Computed values

Within GGA-PBEsol, a Co-on-Ni substitution in weberite Na₂NiFeF₇ (substitution level 1/4) (remark: not the ground state) is found to have a total magnetic moment per cell of 29 μB and a maximum spin magnetic moment on a single atom of 3.993 μB.

Within GGA-PBEsol, a Ga-on-Ge substitution (site 4 of 4) in gadolinium pyrogermanate (Gd₂Ge₂O₇) in P1 (substitution level 1/8) is found to have a total magnetic moment per cell of 55 μB and a maximum spin magnetic moment on a single atom of 6.883 μB.

A S-on-Br substitution in Sr₂TeBr₂ in P-3m1 (substitution level 1/12) was studied in rev-vdW-DF2 (remark: doubtful: the moment doesn't fit the electron count, so bands are partly filled on this k-mesh), where its total magnetic moment per cell equals 0.503 μB and its maximum spin magnetic moment on a single atom equals 0.057 μB.

A Sn-on-Tl substitution in PdTl₂F₆ in Fm-3m (substitution level 1/8) was studied in r²SCAN, where its total magnetic moment per cell equals 1 μB and its maximum spin magnetic moment on a single atom equals 0.630 μB.

Within PBEsol+U, As substituting for Zn in zinc-blende ZnS in F-43m (1 in 27) (remark: doubtful: the moment doesn't fit the electron count, so bands are partly filled on this k-mesh) is found to have a total magnetic moment per cell of 0.721 μB and a maximum spin magnetic moment on a single atom of 0.190 μB.

A neutral Te-on-W antisite (site 2 of 2) in W2CrSe4Te2 in P3m1 (36-atom cell) was studied in optB88-vdW (remark: doubtful: the moment doesn't fit the electron count, so bands are partly filled on this k-mesh), where its total magnetic moment per cell equals 0.843 μB and its maximum spin magnetic moment on a single atom equals 1.962 μB.

A Hf-on-Pb substitution in B1 lead selenide (3.7% Hf-doped) was studied in GGA-PBEsol, where its total magnetic moment per cell equals 0.029 μB and its maximum spin magnetic moment on a single atom equals 0.002 μB.

A Fe-on-Cd substitution in zinc blende cadmium sulfide (substitution level 1/16) was studied in GGA-PBEsol, where its total magnetic moment per cell equals 4.075 μB and its maximum spin magnetic moment on a single atom equals 3.249 μB.